First-principles data

With r2SCAN+rVV10, we obtain for the (22-1) surface of Cd2BeTe3 in Cc a surface energy per unit area of 0.53 J/m^2.
Calculations on La3MgO in Pm-3m with r2SCAN, with independent particles yield a film extinction coefficient at 193 nm of 1.36, an index of refraction of the film at 193 nm of 1.10 and a thickness needed to block 193 nm light to OD 3 of 82 nm.